Simulation summary

Compound  Case  Functional  Remark  E_m (10 Å, from lowest-energy site) [eV]
one extra Sc atom in amorphous SiC:H containing 42% H  charge +1, mean over cells  r2SCAN meta-GGA  not checked against measurements; the glass is a bond-switching model; a lower path may be missing  3.09
a-SiOₓ, x = 1.75, with a single Co interstitial  charge 0, mean over cells  r2SCAN meta-GGA  not checked against measurements; the glass is a bond-switching model  1.60
excess La atom in non-crystalline Y₂Si₂O₇  charge +3, mean over cells  r2SCAN+rVV10 on r2SCAN geometries  not checked against measurements; a learned potential made the glass; a lower path may be missing  4.12
excess Ni atom in non-crystalline TiO₂  charge +2, mean over cells  DD-PBE0 on r2SCAN geometries  not checked against measurements; a learned potential made the glass; a lower path may be missing; an electronic state is unsure  2.15
single Ge atom inserted into the a-Si:H network at 10 at.% H  charge 0, mean over cells  HSE06 on r2SCAN geometries  not checked against measurements; a learned potential made the glass; a saddle is unconfirmed; an electronic state is unsure; may be too low, as a lower state was found  2.55
excess Ni atom in non-crystalline TiSi₂O₆  charge 0, mean over cells  HSE06 on r2SCAN geometries  not checked against measurements; a learned potential made the glass; an electronic state is unsure  1.40
extra gold atom in fluorosilicate glass (SiOF) with F content of 7%  charge 0, mean over cells  r2SCAN+rVV10 on r2SCAN geometries  not checked against measurements; the glass is a bond-switching model  0.73
excess Sb atom in non-crystalline La₂O₃  charge +3, mean over cells  PBEsol on r2SCAN geometries  not checked against measurements; a learned potential made the glass; a saddle is unconfirmed; a lower path may be missing; the glass settles at the lowest site, which raises the barrier  6.59
interstitial Ag atom in porous organosilicate glass (SiCOH) with two methyls per three Si atoms  charge +1, mean over cells  DD-PBE0 on r2SCAN geometries  not checked against measurements; the glass is a bond-switching model; a lower path may be missing  0.56
extra Zn atom in borophosphosilicate glass with 3 B and 2 P per 14 Si  charge 0, mean over cells  r2SCAN+rVV10 on r2SCAN geometries  not checked against measurements; the glass is a bond-switching model  2.08
excess Ca atom in non-crystalline TiO₂  charge +2, mean over cells  PBEsol on r2SCAN geometries  not checked against measurements; a learned potential made the glass; a lower path may be missing  2.61
Ir interstitial in hydrogenated amorphous silicon carbonitride (a-SiCN:H, 21 at.% H)  charge 0, mean over cells  r2SCAN meta-GGA  not checked against measurements; the glass is a bond-switching model; charge or spin leaves the guest in some cells; the guest binds to a flaw of the glass in some cells; the glass settles at the lowest site, which raises the barrier; a lower path may be missing  5.21
excess Sr atom in non-crystalline La₂O₃  charge +2, mean over cells  r2SCAN+rVV10 on r2SCAN geometries  not checked against measurements; a learned potential made the glass; a saddle is unconfirmed; the glass settles at the lowest site, which raises the barrier  6.60
an extra Ag atom in amorphous SiBCN with 8% H  charge +1, mean over cells  HSE06 on r2SCAN geometries  not checked against measurements; the glass is a bond-switching model; the guest binds to a flaw of the glass in some cells; the glass settles at the lowest site, which raises the barrier  1.46
an extra Ir atom in amorphous Ta3N5  charge +1, mean over cells  r2SCAN meta-GGA  not checked against measurements; a learned potential made the glass; a lower path may be missing; an electronic state is unsure  2.57